EV93 gives tetragonal Rh4Co (110) (I4/m, tetragonal) (film thickness 8.3 Å) a net spin moment of 0.78 μ_B/atom.
HISS predicts that orthorhombic NiTeO4 (110) (Imma, orthorhombic) (film thickness 6.4 Å) (remark: not the ground state) has a net spin moment of 0.11 μ_B/atom.